Calculated properties

r2SCAN run on B diffusion along the coherent interface of W(001) with TiN(001), 1:1 surface unit cells, twist angle 0°, in-plane strain in TiN of 5.9% and 5.9% (remark: this method missed its lab check; an idealized interface) finished: segregation energy referenced to the solute's lowest-energy site in bulk W (negative values favor segregation) = -1.56 eV
HSE06 on r2SCAN geometries run on V-doped 4H-SiC (P6₃mc, 1.3×10²¹ cm⁻³, 2.78% of Si sites substituted), ordered array of neutral impurities on quasi-cubic (k) sites, 4 nearest-neighbor C, pure host's r2SCAN lattice, local symmetry C1h, spin-orbit coupling neglected (remark: not checked against measurements; another form is close in energy, and other methods may prefer it) finished: computed mean energy of the lowest majority-spin impurity band in the gap above the valence band edge = 0.36 eV, computed bottom of the lowest majority-spin impurity band in the gap, above the valence band edge = 0.30 eV, computed upper band edge of the lowest majority-channel dopant band within the bandgap, referenced to the VBM = 0.50 eV, lowest in-gap impurity-band filling (majority spin) = 100 %, localization on V of the lowest majority-spin impurity band in the gap = 70 %, V-neighbor weight of the lowest impurity band in the majority-spin gap = 8 %
PBEsol run on tetragonal (P42/nmc) ZrO2 doped with 6.25 at.% Sn (cation basis), film constrained in plane to the (111) net of the polar phase, biaxially strained by 0%, own lowest-energy orientation, alloy modeled by one Zr30Sn2O64 SQS (remark: not checked against measurements) finished: ⟨ε∞⟩ = 5.55
optB86b-vdW on r2SCAN geometries run on cubic Ni3Si (nickel silicide) in Pm-3m, cubic, neutral nickel vacancy defect (Vac_Ni), chemical potentials bounded by the elemental phases or spontaneous vacancy formation, competing compounds not considered (remark: not checked against measurements) finished: Ni-rich formation energy = 1.56 eV, Si-rich formation energy = 0.96 eV
r2SCAN on HSE06 geometries run on rutile SnO2 in P4_2/mnm, tetragonal, carbon-on-oxygen substitution (C_O), charge +3, spin 1/2, about C1 symmetry, nucleus: Sn with 4 O at 1.96 to 2.12 Å and 1 C at 2.18 Å, 2.18 Å from the atom with the most spin (remark: this charge is never the stable one; a lower, rearranged state exists; the isotropic part lacks core polarization) finished: a_iso(¹¹⁹Sn) = -2830 MHz, anisotropic ¹¹⁹Sn hyperfine coupling constant b (A∥ = a + 2b) = -75.4 MHz
r2SCAN run on Al site occupied by Y in a stack of amorphous Al2O3 between two Mo(110) contacts with an extra 6.2 O per nm², interface #2, 8.5 Å from the electrode's outermost atomic layer, in amorphous Al2O3, CN = 4 (O), 8.9×10¹³/cm² (remark: one site in one model; the defect moves or rebonds away from this site) finished: charge state at the electrode Fermi level = 0.00 e, number of electrons transferred from the defect to the electrode (Bader) = 0.07, Bader charge of the Y atom = 2.21 e, nearest-neighbour distance of the Y atom (Y–O) = 2.040 angstrom
DD-r2SCAN run on 4H-SiC, magnesium-on-silicon substitution paired with a scandium-on-silicon substitution (Mg_Si–Sc_Si), lowest-energy configuration for each charge state (remark: the spin is unsure; its two charges lie on unlike sites or axes; not checked against measurements) finished: (0/+1) donor level above the valence band = 0.31 eV, linear pressure coefficient of ε(+1/0) − E_VBM = 0 meV/GPa, pressure dependence of the (+1/0) level depth below EC, d(EC − ET)/dP = 3 meV/GPa
r2SCAN run on Ge, substitutional boron paired with substitutional sulfur (B_Ge–S_Ge), N↑ − N↓ equivalent to 0 μB at q = +1 and 1 μB at q = 0 (remark: such energies were too low in their lab check) finished: vertical emission energy for radiative electron capture at charge state +1 = 0.24 eV, optical ionization energy (vertical) for hole detrapping from charge +1 = 0.21 eV
a mean-field microkinetic model on r2SCAN+rVV10//rev-vdW-DF2 (worse than guessing on published processes) run on thermal ALD of Ni on Ni(111) from Ni(iPr-dad)2, then N2O, doses: 10 Pa for 2 s then 100 Pa for 10 s, with 5 s purges, iPr-dad: 1,4-diisopropyl-1,4-diazabutadiene (remark: this model missed its lab check; the model has no sink for the precursor's carbon, so any that stays limits growth; no sign that the precursor is stable) finished: upper edge of the ALD window within the scanned range of 50 to 400 °C = 400 °C
r2SCAN run on a-InGaZnO (In:Ga:Zn = 2:1:3), O atom (neighbours Zn at 1.98 Å (which has 4 O), In at 2.08 Å (5 O), Zn at 2.28 Å (5 O), In at 2.30 Å (5 O); 2.66 Å from the defect) at interstitial H (charge -1; as H on metal; nearest metals Zn at 1.6 Å, In at 1.9 Å, In at 3.1 Å, In at 3.3 Å and Zn at 3.5 Å) (remark: such values missed their lab check; a learned potential made the glass; usually not the lowest form at this charge) finished: ¹⁷O quadrupolar coupling constant C_Q = 4.10 MHz, EFG tensor asymmetry = 0.12
r2SCAN on r2SCAN+rVV10 geometries run on amorphous TeO2, reaction Te-O + H2O → Te-OH + H-O of one molecule with one Te-O bond, at one 2.13 Å bond picked as typical, with the attacked Te bonded to 4 O, and the leaving O to 2 Te at an angle of 132° to the bond (remark: barely checked against measurements; a learned potential made the glass; probably about 0.2 eV too low, to judge by coupled cluster on molecules) finished: barrier height ΔE‡ relative to the infinitely separated molecule and glass = 1.28 eV
r2SCAN + T-matrix run on AlN (aluminum nitride), silicon at an interstitial site (Si_i), net charge +4 e (remark: not checked against measurements; the defect's scattering is probably a little low; a charged defect's resonance can depend on the cell's size; rough, as an atom is too loosely held to be harmonic) finished: lowest-lying phonon scattering resonance frequency, phase-shift derived, sharp or broad = 1.9 THz